formula & system & functional & remark & result \\
\hline
fluorinated monoclinic HfO$_{2}$($\bar{1}$11) surface at a F coverage of 18.3 nm⁻² & ligand transfer F* + HCOOH → HCOO* + HF, which hands HCOO to a top Hf atom (originally bonded to 5 F and 3 O), 1.31 nm² surface cell & r²SCAN+rVV10 & the starting site has a lower form; the surface is metastable, as it has a lower form & zero-point correction to the adsorption energy before reaction 0.07 eV \\
H-passivated Si(001)-(2×1) with one C atom immediately below the reaction site & reaction H(g) + H* → H2(g) (abstraction by a radical) at a surface Si atom, 2.36 nm² surface cell & r²SCAN+rVV10 & - & zero-point energy correction to the adsorption energy before reaction 0.01 eV; ZPE correction to the reaction energy, separated reactants → separated products 0.05 eV \\
H-terminated Si(110) & reaction GeH3(g) + H* → GeH4(g) (abstraction by a radical) at a surface Si atom, 1.25 nm² surface cell & r²SCAN+rVV10 & - & zero-point energy correction to the adsorption energy before reaction 0.02 eV; ZPE correction to the reaction energy, separated reactants → separated products 0.05 eV \\